Computed values

Task: estimate the harmonic transition-state theory on optB88-vdW//rev-vdW-DF2 result for the reaction Cu(acac)2* → Cu(acac)* + acac* on Al-terminated θ-CuAl2(001) precovered with 5.5 CH3 per nm² (1.83 nm² cell, acac: acetylacetonate) (remark: the same calculation in rev-vdW-DF2 missed its lab check on clean surfaces' barriers; a bond is so stretched that an adsorbate may be little more than its pieces; the layer rearranges into a higher form than its reference, and a lower one may exist; the saddle has no imaginary mode on a rigid slab; the surface itself rearranges; may be too fast, as any rise to the separated fragments isn't counted).
Answer: log10 of the forward rate constant in s⁻¹ (200 °C) 7.4, log10 of the forward rate constant in s⁻¹ (300 °C) 8.4 and log10 of the forward rate constant in s⁻¹ (400 °C) 9.1

Q: What does transition-state theory with Eckart tunneling on ωB97M-V//ωB97X-D3(BJ) give for the gas-phase oxidative addition Ru(Me-amd)2(CO) + NH3 → RuH(Me-amd)2(NH2)(CO) (Me-amd: N,N'-dimethylacetamidinate) (remark: this method missed its lab check on rates; may be far slower at low pressure)?
A: The log10 of the reaction probability per collision (100 °C, high-pressure limit) is -18.6, the log10 of the reaction probability per collision (200 °C, high-pressure limit) is -15.8, the log10 of the reaction probability per collision (300 °C, high-pressure limit) is -13.8 and the log10 of the reaction probability per collision (400 °C, high-pressure limit) is -12.4.

Task: estimate the r2SCAN result for an O atom (bonded to 4 In; 3.25 Å from the defect) at interstitial H (charge -1; as a hydroxyl; nearest metals In at 2.6 Å, In at 2.6 Å, In at 2.8 Å, In at 2.9 Å and In at 3.0 Å) in amorphous mixed oxide of indium, gallium and zinc in the atomic proportions 10:1:1 (remark: not checked against measurements; a learned potential made the glass; it may ionize in a larger cell; metals trap two of the electrons, and in HSE06 such forms are almost never as stable as charge +1; includes a lasting rearrangement of the glass; without the cell's charged background, about 0.2 eV higher per unit of positive charge; with the core hole its sign may differ).
Answer: initial-state O 1s binding-energy shift (relative to its element's mean in the defect-free film) -0.17 eV and initial-state O 1s binding-energy shift (relative to the same atom without the defect) -0.12 eV

Task: estimate the r²SCAN with a full core hole result for an O atom (neighbours Ga at 1.85 Å (which has 4 O), In at 2.11 Å (6 O), In at 2.20 Å (6 O)) in amorphous In-Ga mixed oxide with a molar In-to-Ga ratio of 3:1 (undefected host, quenched structure no. 3, broadening width 1 eV, energies corrected to reproduce the experimental peak in ZnO) (remark: such values missed their lab check; a learned potential made the glass).
Answer: onset of the O K-edge absorption (where the cross-section reaches 0.25 Mb) 531.66 eV, centroid of the O K-edge absorption (over 528 to 548 eV) 538.31 eV, peak energy of the O K-edge absorption (1st of 3 peaks) 533.5 eV, peak energy of the O K-edge absorption (2nd of 3 peaks) 535.6 eV and peak energy of the O K-edge absorption (3rd of 3 peaks) 539.4 eV

Task: estimate the ωB97M(2)//PBE0-D3(BJ) result for the gas-phase reaction WCl5(C2H4) → WCl5 + C2H4 (remark: this method missed its lab check; spin-orbit coupling is treated only roughly).
Answer: bond dissociation enthalpy at 298 K 36.6 kJ/mol

Task: estimate the LAK on r²SCAN geometries result for a Zn atom (bonded to 4 O; 3.34 Å from the defect) at interstitial H (charge -1; as H on metal; nearest metals Ga at 1.6 Å, Zn at 2.4 Å, Ga at 3.0 Å, Ga at 3.2 Å and Zn at 3.3 Å) in amorphous Ga-Zn mixed oxide with a molar Ga-to-Zn ratio of 1:1 (remark: such values missed their lab check; a learned potential made the glass; usually not the lowest form at this charge).
Answer: quadrupole coupling C_Q of ⁶⁷Zn 22.4 MHz

Q: What does r2SCAN give for a Zn atom (neighbours O at 1.88, 1.98, 2.00 and 2.01 Å; nearest metal Ga at 2.92 Å; 2.54 Å from the defect) at an O vacancy holding two H (charge +1; as two H on metals; the missing O was bonded to 1 In and 3 Zn; nearest metals Zn at 1.8 Å, Zn at 1.9 Å, Zn at 2.1 Å, In at 2.6 Å and Ga at 3.2 Å) in amorphous mixed oxide of indium, gallium and zinc in the atomic proportions 1:1:4 (remark: a learned potential made the glass; the isotropic part lacks core polarization; this form is never the stable one in HSE06)?
A: The isotropic ⁶⁷Zn hyperfine coupling is -6.0 MHz, the principal ⁶⁷Zn hyperfine value (smallest in size) is -5.7 MHz, the principal ⁶⁷Zn hyperfine value (middle in size) is -6.1 MHz and the principal ⁶⁷Zn hyperfine value (largest in size) is -6.3 MHz.

Task: estimate the transition-state theory on rev-vdW-DF2//r²SCAN+rVV10 result for the reaction [C5H7O2]* + Hf(NEtMe)4 → NEtMe* + [C5H7O2]Hf(NEtMe)3* (Hf(NEtMe)4 = tetrakis(ethylmethylamido)hafnium) at a full inhibitor layer of acetylacetone (enol) (bound by Hacac + OH* → C5H7O2* + H2O; 3.3 per nm²), less one molecule per cell, on amorphous HfO2 with 6.7×10¹⁴ OH/cm² (1.19 nm² periodic slab, gas held at 10 Pa) (remark: not checked against measurements; crowded by its periodic images; from a constrained structure, not a true saddle; one patch of a glass that a learned potential made; other bonds change too; the product can fall back, so it assumes a further step that takes 1 s; with estimated vibrations).
Answer: log10 of the net rate per site in s⁻¹, ignoring competing reactions (150 °C) -29.8, log10 of the net rate per site in s⁻¹, ignoring competing reactions (250 °C) -25.8 and log10 of the net rate per site in s⁻¹, ignoring competing reactions (350 °C) -23.2

Task: estimate the LAK ΔSCF on r²SCAN geometries result for the O atom (of those within 4 Å) whose 1s level changes most at an O vacancy holding one H (charge +1) in amorphous mixed oxide of indium, gallium and zinc in the atomic proportions 2:1:2 (remark: not checked against measurements; a learned potential made the glass; without the cell's charged background, about 0.2 eV higher per unit of positive charge; some sites include a lasting rearrangement of the glass).
Answer: core-level O 1s binding-energy shift (relative to its element's mean in the defect-free film, mean over 12 sites) 0.15 eV, core-level O 1s binding-energy shift (relative to its element's mean in the defect-free film, lowest of 12 sites) -0.45 eV and core-level O 1s binding-energy shift (relative to its element's mean in the defect-free film, highest of 12 sites) 0.87 eV

Task: estimate the RPBE result for Ir [No. 225] (pure shear stress on the (110) plane in the [001] direction) (remark: past the first instability in r2SCAN).
Answer: true shear stress (at 14% shear strain) 30.0 GPa, true shear stress (at 17.5% shear strain) 33.6 GPa, true shear stress (at 21% shear strain) 35.4 GPa, true shear stress (at 24.5% shear strain) 35.8 GPa, true shear stress (at 26.2% shear strain) 35.2 GPa and true shear stress (at 28% shear strain) 33.3 GPa

Task: estimate the LC-ωPBE-D3(BJ)/SMD//B3LYP-D4 with no outer waters result for the aqueous conversion of [Cu(C4H13N3)(H2O)]⁺ (roughly tetrahedral, singlet, ligand bound by 3 amine N) to [Cu(C4H13N3)]⁺ (T-shaped, singlet, ligand bound by 3 amine N) (balanced by liquid water; ligand, in any protonation state: diethylenetriamine) (remark: not checked against measurements).
Answer: standard Gibbs energy change at 25 °C -9.4 kJ/mol

Q: What does ωB97M-V//ωB97X-D3(BJ) give for gaseous SiF3(NMe2) (name: (dimethylamino)trifluorosilane) (remark: not checked against measurements)?
A: The vertical ionization energy is 9.54 eV and the adiabatic ionization energy is 8.94 eV.

Q: What does ωB97M-V//r²SCAN+rVV10 give for the reaction Mo(CO)6 → Mo(CO)5* + CO on 4H-SiC(0001), with one OH on each top Si atom (0.98 nm² cell) (remark: not checked against measurements; on the hexagonally stacked one of this polytype's two terraces)?
A: The reaction energy (from the separated reactants to the adsorbed products) is 0.31 eV, the reaction energy (from the separated reactants to the separated products) is 0.48 eV and the desorption energy of the gaseous product is 0.17 eV.

Task: estimate the HSE06 on r²SCAN geometries result for an O atom (bonded to 2 In and 1 Ga; 2.81 Å from the defect) at an O vacancy (charge +2; the missing O was bonded to 1 In, 1 Ga and 2 Zn; nearest metals Zn at 2.6 Å, Zn at 2.9 Å, Ga at 3.1 Å, In at 3.1 Å and In at 3.4 Å) in amorphous In-Ga-Zn oxide (In:Ga:Zn = 3:1:2) (remark: such values missed their lab check; a learned potential made the glass; includes a lasting rearrangement of the glass).
Answer: quadrupole coupling C_Q of ¹⁷O 4.39 MHz

Task: estimate the r²SCAN+rVV10 result for the reaction Br(g) → Br(surface) on initially bare TiN(100), after adsorbing 8.4 Br per nm² (0.71 nm² cell) (remark: not checked against measurements).
Answer: mean reaction energy (from zero up to this coverage) -3.06 eV

Task: estimate the transition-state theory with Eckart tunneling on r²SCAN-D4//ωB97X-D3(BJ) result for gas-phase SiH2Cl2 activation by Co(CO)3 through oxidative addition to yield Co(SiH2Cl)Cl(CO)3 (remark: the same calculation in ωB97M-V missed its lab check on rates; may be far slower at low pressure).
Answer: log10 of the rate constant in cm³ molecule⁻¹ s⁻¹ (100 °C, high-pressure limit) -13.4, log10 of the rate constant in cm³ molecule⁻¹ s⁻¹ (200 °C, high-pressure limit) -13.7, log10 of the rate constant in cm³ molecule⁻¹ s⁻¹ (300 °C, high-pressure limit) -13.9 and log10 of the rate constant in cm³ molecule⁻¹ s⁻¹ (400 °C, high-pressure limit) -14.0

Task: estimate the ωB97X-D3(BJ) result for the gas-phase ligand exchange ScCl3 + BH3 → ScHCl2 + BH2Cl.
Answer: Sc-Cl distance (reacting bond in the first reactant) 2.27 Å, Sc-Cl Mayer bond order (reacting bond in the first reactant) 1.09, Hirshfeld charge on the Sc in the first reactant 0.70 e, B-H distance (reacting bond in the second reactant) 1.20 Å, B-H Mayer bond order (reacting bond in the second reactant) 0.98 and Hirshfeld charge on the B in the second reactant 0.18 e

Q: What does r²SCAN+rVV10//rev-vdW-DF2 give for Ta(CH3O)5 adsorbed on Al-terminated Al3Ta(110) precovered with 17.2 Al per nm² (1.86 nm² cell) (remark: the same calculation in rev-vdW-DF2 missed its lab check on clean surfaces)?
A: The adsorption energy (negative if bound) is -2.44 eV.

Q: What does r2SCAN give for Be-substituted wurtzite ZnO (25% cation-site substitution) ((0001) film, in-plane biaxial strain +3%, a single quasi-random Zn36Be12O48 configuration) (remark: the same calculation in r2SCAN+rVV10 missed its lab check)?
A: The optical permittivity perpendicular to c is 3.90 and the optical permittivity along c is 3.92.

Task: estimate the r²SCAN+rVV10 result for Ruddlesden-Popper-type Ca4Sn3O10 (space group P21/c, zero stress) (remark: not checked against measurements; the Ruddlesden-Popper cell can't hold tilts that may lower it).
Answer: effective coordination number of Sn 6, largest displacement of Sn from its ideal site 0.13 Å and largest displacement of O from its ideal site 0.64 Å

Q: What does rev-vdW-DF2 give for Al in place of one Si atom in the top plane of the Si-terminated ZrSi2(021) surface (axes c < a < b) (remark: this method missed its lab check on pure metals)?
A: The substitution energy (Al taken from solid Al, Si returned to solid Si) is 0.47 eV and the segregation energy (from the like site 5.6 Å deep, negative if this site is favored) is -0.07 eV.

Q: What does HSE06 on r²SCAN geometries give for an In atom (bonded to 6 O at 2.00 to 2.40 Å) in amorphous In-Ga oxide (In:Ga = 1:1) (defect-free, quenched sample 4) (remark: such values missed their lab check, which had only other elements; a learned potential made the glass)?
A: The quadrupole coupling C_Q of ¹¹⁵In is -402 MHz.

Q: What does rev-vdW-DF2 give for the band of the antisymmetric Si-C stretch of CH3 bonded to Si (mixed with the rock of CH3 bonded to Si; skeletal bend at Si bonded to two C, Cl and N; one mode per cell) at the reacting site after the step N-H* + SiMe3Cl → N-SiMe2Cl* + CH4 on β-Si3N4(0001) (NH2: 6.0 nm⁻², NH: 6.0 nm⁻²) (slab model with a cell area of 1.5 nm²) (remark: not checked against measurements; the product may have lower forms)?
A: The infrared intensity (per cell, field normal to the surface) is 2.1 km/mol.

Task: estimate the r2SCAN result for Al self-adatom on fcc Al(111) (unreconstructed surface, larger 150-site supercell) (remark: this method missed its lab check).
Answer: migration barrier 0.04 eV